| Formula | Space group | System | Functional | Remark | Result |
|---|---|---|---|---|---|
| CdI2-type SiS2 | - | - | r2SCAN+rVV10 | - | computed electronic band gap 1.70 eV |
| KLi3GeO4 | P-1 | - | DFT-r2SCAN | - | clamped-ion dielectric permittivity ε(∞) 2.76; ε_ionic 5.03; optical refractive index 1.66; birefringence 0.011; reflectance R (hν < E_g) 0.062; electronic polarizability α_e 9.03 Å³ per formula unit |
| La2Mn2O3Se2 | I4/mmm | - | r2SCAN and PBEsol+U | - | low-frequency dielectric constant 27.4 |
| HP-Bi2O3 | - | - | DFT-r2SCAN | signs depend on the cell's orientation | d33 (SHG) -20.9 pm/V; d11 (SHG) 5.15 pm/V; d31 (SHG) 3.30 pm/V |
| Ba2Zn2Ga2Cr7Sn2O22 | P-3m1 | - | r2SCAN+U | - | mean phonon frequency 377 cm⁻¹; equivalent Debye temperature for the first phonon frequency moment 723 K; widest gap in the phonon density of states 16 cm⁻¹; phonon zero-point energy E_ZP 70.1 meV atom⁻¹; specific heat at constant volume at 298 K 0.460 kJ/(kg K) |
| CrN | P-6m2 | - | DFT-r2SCAN | - | magnetic moment 0.00 μB/atom |
| Cu2InGaTe4 | I-42m | holes | HSE06 + spin-orbit coupling | - | largest ratio of power factor to scattering time at 900 K with a thermopower of at least 100 μV/K in magnitude 31 ×10¹⁰ W/(m K² s) |
| Ba2Cu2ZrS5 | C2/m | - | DFT-r2SCAN | without LO-TO splitting | highest phonon wavenumber at q = 0 (without LO–TO splitting) 332 cm⁻¹ |
| ordered ZnSn0.5Si0.5N2 | I-4 | - | DFT-r2SCAN | - | low-frequency dielectric constant 10.6 |
| Ga4BiAs3 | P-43m | - | r2SCAN+rVV10 | - | α_V/3 at 300 K 6.9 ppm/K; mean coefficient of linear thermal expansion from 300 to 1000 K 7.3 ppm/K; fully quasi-harmonic thermal expansion coefficient at 300 K 7.1 ppm/K; Gruneisen constant at 300 K 0.83; thermal pressure coefficient γ_V at 300 K 1.3 MPa/K; volumetric expansion from zero-point vibrations relative to the static lattice 0.36 % of volume |
| BaZrO3 | I4/mcm | - | DFT-r2SCAN | - | percentage change in lattice constant a for a volume change of 1% 0.35; linear strain along c (%) per 1% increase in volume 0.30 |
| RhNbO4 | I41md | at 600 K | DFT-r2SCAN | - | a-axis lattice thermal conductivity of a single 100 nm grain 4.4 W/(m K); intragrain lattice thermal conductivity along b for a grain size of 100 nm 4.4 W/(m K); intragranular κ_lat along the c axis (grain size 100 nm) 3.9 W/(m K) |
| Sc2Te3 | Immm | at T = 600 K | r2SCAN+rVV10 | - | a-axis lattice thermal conductivity of a single 100 nm grain 2.2 W/(m K); intragrain lattice thermal conductivity along b for a grain size of 100 nm 2.4 W/(m K); intragranular κ_lat along the c axis (grain size 100 nm) 0.96 W/(m K) |
| SrTi(PO4)2 | C2/c | at T = 300 K | DFT-r2SCAN | - | lattice heat conductivity 2.6 W/(m K); isotopically pure κ_ph 2.7 W/(m K); lattice thermal conductivity κ_L for 100 nm grains 2.2 W/(m K); thermal diffusivity of the lattice 1.3 mm²/s; volumetric heat capacity at constant volume 2.11 MJ/(m³ K); heat-capacity-weighted anharmonic phonon linewidth as a percentage of frequency 2.4 |
| LaGaOSe2 | Pca21 | - | DFT-r2SCAN | - | 1D u_rms(La) at 0 K 0.034 Å; 1D u_rms(Ga) at 0 K 0.044 Å; 1D u_rms(O) at 0 K 0.059 Å; 1D u_rms(Se) at 0 K 0.044 Å |
| Ba4Ti3O10 | I4/mmm | - | DFT-r2SCAN | - | V/N 13.8 Å3/atom |
| ordered LiTa0.75Nb0.25O3 | R3 | at T = 300 K | DFT-r2SCAN | - | lattice heat conductivity 4.6 W/(m K); isotopically pure κ_ph 4.6 W/(m K); lattice thermal conductivity κ_L for 100 nm grains 3.6 W/(m K); thermal diffusivity of the lattice 1.5 mm²/s; volumetric heat capacity at constant volume 2.98 MJ/(m³ K); heat-capacity-weighted anharmonic phonon linewidth as a percentage of frequency 2.7 |
| Na2Ti2As2O | I4/mmm | - | DFT-r2SCAN | - | 1D u_rms(Na) at 298 K 0.127 Å; 1D u_rms(Ti) at 298 K 0.084 Å; 1D u_rms(As) at 298 K 0.085 Å; 1D u_rms(O) at 298 K 0.092 Å |
| SrSnP | P4/nmm | - | DFT-r2SCAN | - | phonon energy at which the cumulative resistivity at 77 K reaches 50% of its total 7.8 meV |
| Li2HfF6 | P-31m | - | DFT-r2SCAN | - | low-frequency dielectric constant 8.5 |
| hexagonal Rb3Sb | P63/mmc | holes | r2SCAN + spin-orbit coupling | The undoped crystal's own electrons and holes change the coefficient by 10 μV/K or more up to 10¹⁹ per cm³ at 600 K and up to 10²⁰ at 900 K, and the second set's often at heavier doping and lower temperature too. Those values, of which some even have their sign reversed, hang on the gap, and on giving electrons and holes the same relaxation time. r2SCAN usually makes a gap too narrow. HSE06 gives these bands a gap of 0.59 eV | Seebeck coefficient at 600 K and a carrier concentration of 1e+18 cm⁻³ -296 μV/K; Seebeck coefficient at 600 K and a carrier concentration of 1e+19 cm⁻³ 195 μV/K; Seebeck coefficient at 600 K and a carrier concentration of 1e+20 cm⁻³ 391 μV/K; Seebeck coefficient at 600 K and a carrier concentration of 1e+21 cm⁻³ 196 μV/K |
| Pr2O2S | P-3m1 | - | DFT-r2SCAN | - | average longitudinal optical (LO) phonon energy 55 meV |
| BaGe4O9 | P321 | holes | r2SCAN + spin-orbit coupling | - | Seebeck coefficient at 900 K and a carrier concentration of 1e+18 cm⁻³ 838 μV/K; Seebeck coefficient at 900 K and a carrier concentration of 1e+19 cm⁻³ 640 μV/K; Seebeck coefficient at 900 K and a carrier concentration of 1e+20 cm⁻³ 441 μV/K; Seebeck coefficient at 900 K and a carrier concentration of 1e+21 cm⁻³ 241 μV/K |
| B20 MnSi | - | - | DFT-r2SCAN | - | average linear thermal expansion coefficient at 1000 K 10.6 ppm/K; average linear thermal expansion coefficient at 1300 K 10.6 ppm/K |